Calculated properties

According to rev-vdW-DF2, the band of the O-H stretch of hydrogen-bonded OH bonded to Si (the higher in wavenumber of 2 such; one mode per cell) at the reacting site after the step O-H* + SiMe3(OEt) → O-SiMe2(OEt)* + CH4 on OH-terminated α-cristobalite SiO$_{2}$(101) with 4.9 single Si-OH groups per nm² (1.6 nm² cell) (remark: such values missed their lab check in r2SCAN+rVV10; the product may have lower forms) has a harmonic frequency of 3434 cm^-1.
At the RPBE on rescaled r²SCAN geometries level, Cl trapped at a vacancy of Ti in TiAlN2 [I41/amd] (Cl next to 6 N and 3 Ti and 1 Al, one Al atom moved from its own site to a site of Ti, including the vacancy's formation, Cl taken from Cl2 gas, removed Ti referred to the pure element) (remark: not checked against measurements) shows a solution energy E$_{sol}$ excluding zero-point energy of 7.90 eV and a ZPE-corrected solution energy (ZPE from r2SCAN) of 7.95 eV.
According to r2SCAN, the carbon–strontium complex (C$_{\mathrm{O}}$–Sr$_{\mathrm{Hf}}$) in ferroelectric orthorhombic hafnia (charge -1, at a 3-fold site of O, C1 symmetry, local vibrational mode: the 2nd highest of 2, an asymmetric Hf-C-Hf stretch) (remark: its lab check passed, but had no case like this; may lie within the host's longitudinal optical band) has a harmonic vibrational frequency of 800 cm^-1.
At the PBEsol on HSE06 geometries level, S on C's site next to S on C's site in C [Fd-3m] (charge +1, spin 1/2, about C2h symmetry, nucleus: C with 4 C at 1.53 to 1.57 Å, 2.55 Å from the atom with the most spin, mean of 4 alike) shows a carbon-13 contact hyperfine coupling of 7.92 MHz, a dipolar ¹³C hyperfine coupling constant T (A∥ = a$_{iso}$ + 2T) of 0.63 MHz and a Voronoi spin population of the atom of 0.005 electrons.
At the PBEsol ΔSCF on HSE06 geometries level, a Si atom (bonded to 4 Si at 2.34 to 2.35 Å; 2.6 Å from the defect's centre; 8.7 Å into the Si from the interface) at interstitial H (charge -1; 8.4 Å into the Si from the interface) in a stack of SiO$_{2}$/Si(110) (remark: atoms' shifts narrowly missed their lab check; one small model of the interface; the frozen core made Si's shifts 12% too large in test molecules) shows a Si 2p binding energy shift with respect to the average in the interior of defect-free silicon of -0.45 eV, a silicon 2p chemical shift excluding final-state screening, referred to the average photoemission line inside the Si without the defect of -0.42 eV and a final-state contribution to the Si 2p core-level shift relative to the mean line inside defect-free Si of -0.03 eV.
According to r2SCAN, an In atom (bonded to 6 O; 3.54 Å from the defect) at interstitial H (charge -1; as a hydroxyl; nearest metals In at 2.6 Å, In at 2.7 Å, In at 2.7 Å, In at 2.9 Å and In at 3.5 Å) in amorphous-phase In$_{2}$O$_{3}$ (remark: such values missed their lab check, which had only other elements; a learned potential made the glass; it may ionize in a larger cell; metals trap two of the electrons, and in HSE06 such forms are almost never as stable as charge +1; includes a lasting rearrangement of the glass) has a ¹¹⁵In C_Q of 97 MHz and a η (EFG) of 0.77.
At the collision-limit rate theory on PW6B95-D3(BJ)//ωB97X-D3(BJ) level, the ligand-exchange pathway from HfCl$_{4}$ + Ga(CH$_{3}$)$_{3}$ to Hf(CH$_{3}$)Cl$_{3}$ + Ga(CH$_{3}$)$_{2}$Cl in the gas phase (remark: not checked against measurements; no saddle was found, and the real rate may be far lower) shows an upper limit to log₁₀ k at 100 °C (high-pressure limit, k in cm³ molecule⁻¹ s⁻¹) of -13.4, an upper limit to log₁₀ k at 200 °C (high-pressure limit, k in cm³ molecule⁻¹ s⁻¹) of -12.3, an upper limit to log₁₀ k at 300 °C (high-pressure limit, k in cm³ molecule⁻¹ s⁻¹) of -11.5 and an upper limit to log₁₀ k at 400 °C (high-pressure limit, k in cm³ molecule⁻¹ s⁻¹) of -11.0.
At the HSE06 level, an N vacancy decorated with 2 F atoms in the interfacial region of Al$_{2}$SiO$_{5}$ on GaN(0001) (1.5 Å into the GaN from interface 1, the Ga face, (0001), of GaN against Al2SiO5) (remark: one site in one model; the defect moves or rebonds away from this site; includes a wider rearrangement of the stack; not checked against measurements) shows a binding energy relative to 2 free F atoms (positive if bound), Fermi level at the VBM of GaN of 3.87 eV and an energy to remove 2 F atoms to the free-atom limit, Fermi level at the GaN midgap of 7.08 eV.
At the HSE06 level, the carbon–carbon complex (C$_{\mathrm{Si}}$–C$_{\mathrm{Si}}$) in 3C-silicon carbide [#216] (in its lowest form at each charge) (remark: the pair may not be bound; not checked against measurements) shows a donor level (+1/0) above E$_{v}$ of 0.21 eV, a pressure coefficient of the (+1/0) charge transition level with respect to the valence band edge of -25 meV/GPa and a pressure derivative of the (+1/0) level depth below the conduction-band minimum of 22 meV/GPa.
At the LAK on r²SCAN geometries level, an O atom (bonded to 3 Zn; to 4 Zn without the defect; 3.25 Å from the defect) at interstitial H (charge +1; as a hydroxyl; nearest metals Zn at 2.4 Å, Zn at 2.5 Å, Zn at 2.6 Å, Zn at 2.6 Å and Ga at 2.8 Å) in Ga-Zn-O in the amorphous phase (Ga:Zn at. ratio 1:5) (remark: such values missed their lab check; a learned potential made the glass) shows a ¹⁷O QCC (C_Q) of 3.03 MHz.
At the LDA level, perovskite CaTiO3 with 1 La for Ca and 1 Ga for Ti in 8 formula units (one quasi-random cell, stress-free, space group P1, pseudocubic axes a ≤ b ≤ c) (remark: not checked against measurements; the perovskite cell's tilts and polarity may come from its cation order) shows a mean angle subtended at a shared anion by adjacent octahedral cations of 153.9 deg and a maximum angular distortion of the unit cell from 90° of 1.0 deg.
At the HSE06 on r²SCAN geometries level, an O atom (bonded to 2 Ga; 2.61 Å from the defect) at an O vacancy holding one H (charge -1; as H on metal; the missing O was bonded to 1 In, 1 Ga and 1 Zn; nearest metals Ga at 1.5 Å, Zn at 1.7 Å, In at 2.3 Å, Zn at 3.0 Å and Zn at 3.3 Å) in low-density amorphous InGaZnO$_{4}$ (5.24 g/cm³) (remark: such values missed their lab check; a learned potential made the glass; it may ionize in a larger cell; metals trap two of the electrons, and in HSE06 such forms are almost never as stable as charge +1) shows a ¹⁷O QCC (C_Q) of 4.91 MHz.
According to binary-encounter-Bethe (BEB) theory on G0W0 levels//ωB97X-D3(BJ), gaseous AsOCl3 (name: trichlorooxoarsenic) (remark: not checked against measurements) has an electron energy at the ionization cross section maximum of 74 eV.
According to HSE06 ΔSCF on r²SCAN+rVV10 geometries, a surface N atom (bonded to 2 H and Si, and to Zn of the adsorbate; donating 2 H bonds to N; level with the adsorbate-free surface's top heavy atom) beside intact adsorbed ZnEt2 on β-Si$_{3}$N$_{4}$(10$\bar{1}$0) slab terminated by 4.5 NH$_{2}$ and 4.5 NH per square nanometer of surface (coverage 0.76 per nm²) (remark: its lab check passed, but had no case like this) has a N 1s BE (vs. E$_{vac}$ of the adsorbate-free surface, one-point calibration to experiment) of 402.43 eV and a N 1s binding energy shift relative to the substrate peak of 1.03 eV.
At the RPBE//rev-vdW-DF2 level, atomic I adsorbed on Ni/Si-terminated NiSi(111) precovered with 1.7 CH2CHCH2 per nm² (1.16 nm² cell) (remark: the same calculation in rev-vdW-DF2 missed its lab check on clean surfaces) shows an adsorption energy E$_{ads}$ (negative = bound) of -2.38 eV and a weakening of adsorption relative to the clean surface (positive if weaker) of -0.05 eV.
At the LAK on r²SCAN geometries level, a Zn atom (bonded to 5 O at 1.92 to 2.37 Å) in amorphous mixed oxide of indium, gallium and zinc in the atomic proportions 3:2:1 (defect-free, quenched sample 8) (remark: such values missed their lab check; a learned potential made the glass) shows a C_Q(⁶⁷Zn) of 14.3 MHz.
At the PBEsol level, Mn at the coincidence boundary between Mo (110) and Ru (0001) (one solute atom per 1.05 nm², matched at 15:16 surface cells, rotated by 24.7°, Ru strained by 3% and 0.9%) (remark: not checked against measurements; an idealized interface, with no sites tried inside the Ru) shows an E$_{seg}$ at the most favorable segregation site, relative to a substitutional site in bulk Mo (negative if bound) of -0.27 eV.
At the r²SCAN with semicore states level, an In atom (bonded to 5 O at 2.05 to 2.18 Å) in amorphous mixed oxide of indium, gallium and zinc in the atomic proportions 2:1:3 (defect-free, quenched sample 7) (remark: such values missed their lab check, which had only other elements; a learned potential made the glass) shows a ¹¹⁵In C_Q of 167 MHz.
At the ωB97X-D3(BJ) level, the gas-phase protolysis MoCl5 + CH3CH2OH → Mo(CH3CH2O)Cl4 + HCl shows an internuclear separation of the reacting Mo–Cl bond in the first reactant of 2.28 Å, a Mo–Cl Mayer bond order in the first reactant (reacting bond) of 1.13, a Hirshfeld atomic charge on molybdenum in reactant 1 of 0.65 e, a length of the reacting H–O bond in the second reactant of 0.96 Å and a H-O Mayer BO (reacting bond, reactant 2) of 0.98.
According to LDA on PBEsol geometries, carbon atoms inserted at random interstitial positions in cubic cobalt monosilicide (CoSi) [#198] (12.0 per 100 lattice sites, begun with parallel moments) (remark: the interstitials may not be on their most stable site; the lattice partly rebuilt itself on relaxing; a cell changed shape, which a film might not allow; not fully relaxed) has a g(E$_{F}$), electronic density of states per atom at the Fermi level of 0.42 states/(eV atom).
At the optB88-vdW//rev-vdW-DF2 level, the reaction ZrI$_{4}$* + AlI$_{2}$* → AlI$_{3}$* + ZrI$_{3}$* on Al-terminated D023-ZrAl$_{3}$(110) (remark: the same calculation in rev-vdW-DF2 missed its lab check; only an estimate, as no saddle converged; further bonds break past the saddle) shows a transition-state energy relative to the separately adsorbed reactants of 0.45 eV.
According to RPBE//r²SCAN+rVV10, the ligand transfer F* + AlCl2(CH3) → Cl* + AlFCl(CH3), which hands Cl to a top Al atom (originally bonded to 4 F and 2 O) on amorphous form of AlOF (1.39 nm² cell) (remark: r2SCAN+rVV10 missed its lab check on barriers; a lower path may exist; one site of one small amorphous model; the barrier may be largely the molecule's release from another site; the starting site has a lower form) has an intrinsic barrier from the adsorbed state of 1.93 eV, an E$_{TS}$ relative to the separated reactants of 1.50 eV and a transition-state energy relative to the adsorbed products of 1.21 eV.
At the RPBE//rev-vdW-DF2 level, CHCNH$_{2}$ adsorbed on Al/Cu-terminated η2-CuAl(001) (axes b < c < a) (remark: the same calculation in rev-vdW-DF2 missed its lab check on binding energies) shows a Gibbs free energy change on adsorption (harmonic) at 200 °C and 10 Pa of -0.57 eV, a Gibbs free energy change on adsorption (harmonic) at 300 °C and 10 Pa of -0.28 eV and a Gibbs free energy change on adsorption (harmonic) at 400 °C and 10 Pa of -0.01 eV.
According to HSE06, an O vacancy with added N near the interface of Al2O3 on In0.5Ga0.5As(110) (0.3 Å into the amorphous Al2O3 from interface 1, the upper (110) face of In0.5Ga0.5As against Al2O3) (remark: one site in one model; includes a wider rearrangement of the stack; not checked against measurements) has a passivation reaction energy relative to N$_{2}$ molecules, with the Fermi level at In$_{0.5}$Ga$_{0.5}$As midgap (negative if exothermic) of -0.65 eV and a passivation energy using NH$_{3}$, liberating 3/2 H$_{2}$, negative when exothermic, with E$_{F}$ at gap centre of In$_{0.5}$Ga$_{0.5}$As of 0.46 eV.
At the HSE06 level, strontium on the aluminum site (Sr$_{\mathrm{Al}}$) in aluminum antimonide (AlSb) shows a d$_{NN}$(Sr–Sb) at q = +1 of 3.14 Å, a Δr(Sr) from the lattice site, q = +1 of 1.34 Å, a d$_{NN}$(Sr–Sb) at q = 0 of 3.05 Å, a Δr(Sr) from the lattice site, q = 0 of 1.18 Å, a d$_{NN}$(Sr–Sb) at q = -1 of 3.04 Å and a Δr(Sr) from the lattice site, q = -1 of 1.08 Å.
At the r2SCAN level, molybdenum diffusion by exchange with a vacancy in tetragonal niobium trialuminide (NbAl$_{3}$) [#139] (starting from Mo on Al's site and a vacancy of Al, whose lowest pair has Mo moved to Nb's site) (remark: not checked against measurements; an upper bound; activation energies built on it missed their lab check) shows a migration energy in the (001) plane of 1.82 eV, an E$_{m}$ (3D), upper bound of 2.07 eV and a peak energy of the highest impurity–vacancy exchange step, measured from the most strongly bound impurity–vacancy pair of 1.47 eV.
At the r²SCAN+rVV10//rev-vdW-DF2 level, the dissociation step *CHCHCCC → *C$_{2}$H$_{2}$ + *CCC on the (110) facet of CoSi$_{2}$ terminated by both Co and Si (remark: the same calculation in rev-vdW-DF2 missed its lab check; a much lower path may exist) shows an energy barrier for the surface reaction from the adsorbed initial state of 2.15 eV.
At the LAK on r²SCAN geometries level, an O atom (bonded to 2 In and 1 Zn; 3.76 Å from the defect) at interstitial H (charge +1; as a hydroxyl; nearest metals Zn at 2.5 Å, Zn at 2.5 Å, Zn at 2.5 Å, Zn at 2.6 Å and Zn at 2.8 Å) in amorphous mixed oxide of indium, gallium and zinc in the atomic proportions 5:1:6 (remark: such values missed their lab check; a learned potential made the glass; includes a lasting rearrangement of the glass) shows a ¹⁷O QCC (C_Q) of 4.10 MHz.
At the harmonic transition-state theory on r²SCAN+rVV10//rev-vdW-DF2 level, the dissociation of adsorbed CH$_{3}$F into adsorbed CH$_{3}$ and adsorbed F on the Si-terminated (021) surface of ZrSi$_{2}$ (c < a < b setting) (remark: the same calculation in rev-vdW-DF2 missed its lab check on barriers; a structure isn't fully relaxed) shows a log10 of the forward rate constant in s⁻¹ at 200 °C of 5.6, a log10 of the forward rate constant in s⁻¹ at 300 °C of 7.0, a log10 of the forward rate constant in s⁻¹ at 400 °C of 8.0, a log10 of the backward rate constant in site⁻¹ s⁻¹ at 300 °C and unit coverages of -17.8 and a log10 of the reactive sticking coefficient at 300 °C of -5.0.
According to r2SCAN, the (2 3 1)-plane anti-phase boundary produced by a 1/2[1 $\bar{1}$ 1] translation in ScAl (structure type CsCl) (remark: not checked against measurements) has an interfacial energy of the antiphase boundary of 0.391 J/m².
According to r2SCAN, an O atom (bonded to 2 In and 1 Ga; 3.01 Å from the defect) at an O vacancy holding one H (charge +1; as H on metal; the missing O was bonded to 3 In and 1 Zn; nearest metals In at 2.2 Å, In at 2.3 Å, Zn at 2.5 Å, In at 2.6 Å and Ga at 3.3 Å) in amorphous mixed oxide of indium, gallium and zinc in the atomic proportions 4:1:1 (remark: such values missed their lab check; a learned potential made the glass) has a ¹⁷O QCC (C_Q) of 4.90 MHz and a η (EFG) of 0.26.
At the HSE06 level, indium on the phosphorus site (In$_{\mathrm{P}}$) in indium phosphide (InP) (net spin 1 μB at charge -1 and 0 μB at charge -2) (remark: such energies were too low in their lab check) shows a Franck-Condon photoionization energy for electron release from charge -2 of 0.30 eV and a classical (Franck-Condon) emission energy for radiative hole capture at charge -2 of 1.05 eV.